compound & space group & case & method & remark & result \\
\hline
m-hafnia & - & Hf$_{i}$ center, net spin moment: 1 μB for charge +1, 0 μB for charge 0, metastable defect configuration for charge 0 & DD-r2SCAN & the host also self-traps holes; such values missed their lab check & photoluminescence linewidth at 0 K for recombination of a valence-band hole with the defect in charge state 0 0.46 eV \\
alpha-aluminum oxide & R$\bar{3}$c & Se$_{O}$ center, overall spin moment 0 μB when the defect charge is +6, 1 μB when it is +5 & DFT-HSE06 & it has rearranged away from the named sites; an unsure charge correction; such values missed their lab check & FWHM at 0 K of the luminescence from electron capture by a centre of charge +6 0.77 eV \\
alpha-quartz silica & - & Y$_{Si}$ center, overall spin moment 1 μB when the defect charge is 0, 0 μB when it is -1 & DFT-r2SCAN & it has rearranged away from the named sites; such values missed their lab check & FWHM at 0 K of the luminescence from electron capture by a centre of charge 0 0.52 eV \\
β-gallium(III) oxide & C2/m & Te$_{O}$ center, O site with 3 Ga ligands, mean bond length 1.91 Å, net spin moment 1 μB when the charge is +3 and 0 μB when it is +2 & HISS & one charge is never the lowest (negative U); such values missed their lab check & FWHM at 0 K of the luminescence from electron capture by a centre of charge +3 0.50 eV \\
4H-silicon carbide & - & V$_{C}$-V$_{Si}$ pair, on a hexagonal Si lattice site and a quasi-cubic C lattice site, total spin moment 1 μB in the +1 charge state and 2 μB in the 0 charge state & DFT-HSE06 & the spin is unsure; may be a broken-symmetry spin state; such values missed their lab check & FWHM at 0 K of the luminescence from electron capture by a centre of charge +1 0.33 eV; photoluminescence linewidth at 0 K for recombination of a valence-band hole with the defect in charge state 0 0.33 eV \\
alpha-gallium nitride & - & V$_{N}$ center, overall spin moment 0 μB when the defect charge is +3, 1 μB when it is +2 & DFT-HSE06 & one charge is never the lowest (negative U); such values missed their lab check & FWHM at 0 K of the luminescence from electron capture by a centre of charge +3 0.41 eV \\
beta-silicon nitride & P6$_3$/m & Mn$_{Si}$ center, overall spin moment 2 μB when the defect charge is +1, 3 μB when it is 0 & DFT-HSE06 & such values missed their lab check & FWHM at 0 K of the luminescence from electron capture by a centre of charge +1 0.63 eV \\
zinc blende Si$_{0.5}$Ge$_{0.5}$ & - & Tc$_{Si}$ center, ordered alloy, total magnetic moment 1 μB for q = 0 and 0 μB for q = -1 & DD-r2SCAN & such values missed their lab check & FWHM at 0 K of the luminescence from electron capture by a centre of charge 0 0.09 eV; photoluminescence linewidth at 0 K for recombination of a valence-band hole with the defect in charge state -1 0.09 eV \\
diamond cubic silicon & - & Se$_{Si}$-V$_{Si}$ pair, overall spin moment 1 μB when the defect charge is +1, 2 μB when it is 0 & HISS & the spin is unsure; such values missed their lab check & FWHM at 0 K of the luminescence from electron capture by a centre of charge +1 0.14 eV \\
monoclinic zirconium dioxide & - & Ge$_{Zr}$ center, overall spin moment 1 μB when the defect charge is -1, 0 μB when it is -2 & DFT-r2SCAN & one charge is never the lowest (negative U); the host also self-traps holes; such values missed their lab check & photoluminescence linewidth at 0 K for recombination of a valence-band hole with the defect in charge state -2 0.56 eV \\